Calculated properties

CuCaO2 in No. 63, (001) slab, film thickness 7.7 Å by HSE12s => calculated bandgap energy 1.06 eV [experiment: bulk CuCaO2 (P4/mmm): band gap 1.5 eV]
strontium carbonate in No. 40, (110) slab, film thickness 10.7 Å by HSE06 => calculated bandgap energy 5.72 eV
Al3GaInP5 in No. 44, (100) slab, film thickness 3.9 Å by HSE06 => calculated bandgap energy 2.60 eV
InZnBa in No. 12, (010) slab, film thickness 7.5 Å by LDA => calculated bandgap energy 0.00 eV
Hf6VAs2 in P-62m, (10-10) surface, 6.4 Å film by r2SCAN+SOC => calculated bandgap energy 0.00 eV
CsKNiCl5 in Imm2 by PBEsol => calculated bandgap energy 0.43 eV
L12 Ni3Ge by HSE12 => calculated bandgap energy 0.00 eV
K2HgTe2 in C2/m, (010) surface, 10.6 Å film by MS-PBEl => calculated bandgap energy 2.05 eV